DFT results

Within r²SCAN-D4//ωB97X-D3(BJ), the gas-phase dissociative ionization e⁻ + CuH(acac) → Cu(acac) + H⁺ + 2 e⁻ (acac: acetylacetonato) (remark: not checked against measurements) is found to have a thermodynamic threshold (T = 0 K) of 15.86 eV.

Within r2SCAN, the non-polar Pbcn phase of HfO2 with 3.12% of the cations replaced by Co and 1.56% of the O sites vacant for charge compensation (stress-free, one quasi-random Hf31CoO63 cell) (remark: not checked against measurements) is found to have a smallest pseudocubic lattice constant of 4.903 angstrom, an intermediate axis length of the pseudocubic unit cell of 5.224 angstrom and a length of the longest pseudocubic cell edge of 5.733 angstrom.

Within r²SCAN molecular dynamics, the recoil ejection of Se from the surface of monolayer of WSe2 (kick 25° from the outward normal at a random open azimuth to the Se atom, which has 3 Se-W bonds to the surface and is outermost, 1.51 nm² cell at 0 K, one trajectory after a recoil of 6.472 eV) is found to have a PE gain (t = 14.73 fs) of 1.39 eV, a PE gain (t = 34.99 fs) of 3.63 eV, a PE gain (t = 59.7 fs) of 5.06 eV, a PE gain (t = 100.56 fs) of 5.52 eV, a PE gain (t = 142.56 fs) of 5.68 eV and a PE gain (t = 190.56 fs) of 5.63 eV.

Within r²SCAN with semicore states, an O atom (bonded to 2 In and 2 Zn at 1.91 to 2.31 Å) in a-InGaZnO4 obtained at a quenching rate of 270 K ps⁻¹ (defect-free, quenched sample 7) (remark: such values missed their lab check; a learned potential made the glass) is found to have an electric quadrupole coupling constant C_Q of the O-17 nucleus of -3.33 MHz.

Within r²SCAN+rVV10, one Xe atom in organosilicate glass (SiCOH) with CH2 as a quarter of its bridges (modelled as Si32C16O48H32) (at one cell's bottleneck, in a ring of 8 Si, 1 C and 7 O atoms, centred 1.81 Å from the nearest atom of the undisturbed glass, closest contact Xe to H 2.71 Å) (remark: the glass is a bond-switching model) is found to have a jump length across the barrier of 4.6 angstrom, a maximum net displacement of a glass atom in the jump over the barrier of 2.4 angstrom, an activation energy for that single hop out of the shallower well (coarser computational settings) of 0.16 eV and an activation energy for that single hop out of the deeper well (coarser computational settings) of 1.27 eV.

the gas-phase reaction SeH(tBu) → SeH2 + Me2C=CH2 was studied in ωB97M-V//PBE0-D3(BJ) (remark: not checked against measurements), where its reaction enthalpy change, ΔH_rxn (298 K) equals 75.8 kJ mol⁻¹, its ΔG_rxn at 298 K and 1 bar equals 29 kJ mol⁻¹, its ΔG_rxn at 500 K and 1 bar equals -3 kJ mol⁻¹ and its ΔG_rxn at 700 K and 1 bar equals -34 kJ mol⁻¹.

An In atom (bonded to 5 O; to 4 O without the defect; 3.21 Å from the defect) at an O vacancy holding one H (charge +1; as H on metal; the missing O was bonded to 3 In; nearest metals In at 1.8 Å, In at 2.2 Å, In at 2.3 Å, In at 3.2 Å and In at 3.6 Å) in In-Ga-Zn oxide (amorphous, 10:1:1 metal atomic ratio) was studied in r2SCAN (remark: not checked against measurements; a learned potential made the glass; without the cell's charged background, about 0.2 eV higher per unit of positive charge; with the core hole its sign may differ), where its In 1s binding energy shift in the initial-state approximation, relative to the In mean in the pristine film equals -0.17 eV and its ΔEB(In 1s, initial state) with respect to the same site in the defect-free cell equals -0.08 eV.

the gas-phase dissociative electron attachment e⁻ + SiMe3Br → SiMe2Br⁻ + CH3 was studied in B2GP-PLYP-D3(BJ)//ωB97X-D3(BJ) (remark: not checked against measurements), where its thermodynamic threshold (T = 0 K) equals 2.26 eV.